PET-OMat-S (machine-learned potential) predicts that neutral v_{Au} in KAuSe2 [#127] (32-atom supercell, elemental reference states) has a formation enthalpy of 1.23 eV.
HSE gives neutral v_{Ge} (site 2 of 5) in Sn3Si3CGe5 [#8] (36-atom supercell, elemental reference states) (remark: doubtful: it includes the strain energy of another functional's geometry) a formation enthalpy of 3.56 eV.
r²SCAN+rVV10 gives neutral F_{i} in BaCoSe2O8 [#148] (36-atom supercell, elemental reference states) (remark: doubtful: it includes the strain energy of another functional's geometry) a formation enthalpy of -0.45 eV.
HSE predicts that neutral Pt_{S} (site 3 of 3) in Pt4S3Se4Te [#8] (24-atom supercell, elemental reference states) (remark: doubtful: it includes the strain energy of another functional's geometry) has a formation enthalpy of 0.93 eV.
SevenNet-0 (machine-learned potential) gives neutral Te_{In} in KInTe2 [#140] (32-atom supercell, elemental reference states) a formation enthalpy of 1.14 eV.
PET-OMat-S (machine-learned potential) predicts that a neutral P vacancy in RbCd4P2As [R-3m] (32-atom cell, from the pure elements) has a formation enthalpy of 1.07 eV.
WC gives a neutral F interstitial in CsPd2F5 [C2/m] (32-atom cell, from the pure elements) (remark: doubtful: it includes the strain energy of another functional's geometry) a formation enthalpy of -1.35 eV.
GGA-PBEsol predicts that neutral Co_{i} in Co9Se8 [#139] (34-atom simulation cell, Co-rich chemical potentials) has a formation enthalpy of 1.21 eV.